r2SCAN+rVV10 gives ScTaO2F4 (space group Amm2) a maximum zone-center phonon frequency without the nonanalytic correction of 637 cm-1, a position of the strongest Raman peak between 120 and 400 cm⁻¹ of 252 cm-1, a scattering efficiency S of the strongest band at Raman shifts from 120 to 400 cm⁻¹ of 578.0 10⁻⁹ per cm and steradian, a differential Raman cross-section per unit volume summed over all non-LO lines between 120 and 400 cm⁻¹ of 1858.6 10⁻⁹ per cm and steradian and a peak area of the strongest Raman mode in the 120–400 cm⁻¹ region normalized to the area of the entire spectrum of 19 %.
r²SCAN gives Bi2InO6Sc (space group R3) (remark: without LO-TO splitting) a top zone-centre optical mode of 645 cm-1.